Task: estimate the LDA result for a neutral oxygen monovacancy (next to 1 Co and 2 Rh) in IrRh2CoO8 in Cmmm (supercell size: 24 atoms).
Answer: density of states within about 0.4 eV of the Fermi energy 0.621 states/eV per atom

Task: estimate the r²SCAN result for IrAg8 in I4/mmm.
Answer: density of states within about 0.4 eV of the Fermi energy 0.431 states/eV per atom

Task: estimate the N12 result for Sc2Co2Si in C2/m.
Answer: density of states within about 0.4 eV of the Fermi energy 0.971 states/eV per atom

Task: estimate the r2SCAN+SOC result for aluminum substituting for germanium (site 3 of 10) in Ge10Si5C in Pm (substitution level 1/20).
Answer: density of states within about 0.4 eV of the Fermi energy 0.106 states/eV per atom

Q: What does PBEsol give for arsenic substituting for tin (next to 2 Ge and 2 Si) in Sn2Ge5Si in Pm (12.5% As substitution)?
A: The density of states within about 0.4 eV of the Fermi energy is 0.193 states/eV per atom.

Q: What does r2SCAN+SOC give for a neutral calcium self-interstitial in Ca5NbN4F2 in Amm2 (supercell size: 36 atoms)?
A: The density of states within about 0.4 eV of the Fermi energy is 0.116 states/eV per atom.

Task: estimate the HSE06 result for Mo3PtS4Te4 in R3m.
Answer: density of states within about 0.4 eV of the Fermi energy 0.193 states/eV per atom

Task: estimate the r²SCAN result for fluorine substituting for oxygen (site 4 of 6) in Ca2AgTeO6 in P1 (substitution level 1/18).
Answer: density of states within about 0.4 eV of the Fermi energy 0.292 states/eV per atom

Task: estimate the PBEsol result for manganese substituting for cobalt in dicobalt boride (Co2B) in I4/mcm (substitution level 1/16).
Answer: density of states within about 0.4 eV of the Fermi energy 1.031 states/eV per atom, spin polarization near E_F -39.61 %, total spin moment m_s of the cell 15.29 μB and largest atomic spin magnetic moment 2.027 μB

Q: What does r²SCAN give for phosphorus substituting for sulfur (4-fold site) in Pd3S8 in R-3 (substitution level 1/24)?
A: The density of states within about 0.4 eV of the Fermi energy is 0.464 states/eV per atom.

Q: What does HSE06 give for HgGeTe in P3m1?
A: The density of states within about 0.4 eV of the Fermi energy is 0.206 states/eV per atom.

Task: estimate the BEEF-vdW result for a neutral niobium monovacancy (site 1 of 2) in HfTa3Nb2N6 in P3m1 (supercell size: 48 atoms).
Answer: density of states within about 0.4 eV of the Fermi energy 0.280 states/eV per atom

Q: What does r2SCAN+SOC give for AgGa2Se4 in P-42m?
A: The density of states within about 0.4 eV of the Fermi energy is 0.419 states/eV per atom.

Q: What does OFR2 give for gold substituting for rhodium (next to 2 Al and 10 Rh) in Rh7Al in Fm-3m (substitution level 1/28)?
A: The density of states within about 0.4 eV of the Fermi energy is 1.010 states/eV per atom.

Q: What does PBEsol give for titanium substituting for antimony in a sheet of Cu2Sb2S5 (substitution level 1/8)?
A: The density of states within about 0.4 eV of the Fermi energy is 0.498 states/eV per atom.

Task: estimate the r²SCAN result for C15 PuPt2.
Answer: density of states within about 0.4 eV of the Fermi energy 1.581 states/eV per atom, spin polarization near E_F 69.12 % and largest atomic spin magnetic moment 5.141 μB